HfP2Sr [R3m], neutral strontium vacancy defect, 28-atom cell by r2SCAN => average outward breathing displacement of the defect's nearest neighbours 0.018 Å, displacement d_max of the most displaced host atom 0.103 Å
Sb2SnTi6(10-10) slab [P-62m], 18.6 Å film by r²SCAN+SOC (remark: doubtful: it includes the strain energy of another functional's geometry) => γ_surf 1.63 J m⁻²
AlAu2Ca2 [C2/c] by PET-OMat-S (machine-learned potential) => formation energy from the elements -0.72 eV atom⁻¹
Fe5Ni(010) slab [C2/m], 7.3 Å film by HSE06 (remark: not the ground state) => calculated band gap E_g 0.00 eV
CoSn4 [I41/acd], (001) surface, 17.3 Å film by LDA => electron work function 4.71 eV
O4RhTa(001) slab [P2/c], 10.2 Å film by HSE06 => E_vac − E_VBM 6.88 eV
Cu3PtRuTa [R3m] by PBEsol => average volume per atom 13.3 Å3/atom
Mg2Ag3In [P-3m1], (10-10) surface, 4.1 Å film by r2SCAN => density of electronic states g(E) within roughly 0.2 eV on either side of the Fermi level 0.357 states/eV per atom
AgF6TlV [F-43m], neutral thallium vacancy defect, 36-atom cell, from the pure elements by PBEsol => formation energy 0.93 eV
AgPt2Y5 [I4/mcm] by r²SCAN+SOC => density of electronic states g(E) within roughly 0.4 eV on either side of the Fermi level 0.946 states/eV per atom
ε-iron monosilicide, ruthenium substituting for silicon, 1 in 16 by SevenNet-l3i5 (machine-learned potential) => energy of substitution 2.16 eV
BaYNO [Pca21], (010) surface, 8.4 Å film by PBEsol => calculated minimum direct band gap 1.256 eV
NNbTa [P-3m1] by PBEsol => density of electronic states g(E) within roughly 0.4 eV on either side of the Fermi level 0.402 states/eV per atom
RbKPdC2 [P3m1], Si substituting for C (site 2 of 2), 1 in 12 by LDA => calculated maximum gap around the Fermi energy 1.041 eV, calculated ε(lowest unoccupied) − ε(highest occupied) 1.041 eV
AgGaV [P4/nmm], titanium substituting for vanadium, 1 in 8 by HSEsol => density of electronic states g(E) within roughly 0.4 eV on either side of the Fermi level 0.312 states/eV per atom
yttrium hexaboride (YB6) [Pm-3m], titanium substituting for yttrium, 1 in 8 by HSE06 => density of electronic states g(E) within roughly 0.4 eV on either side of the Fermi level 0.108 states/eV per atom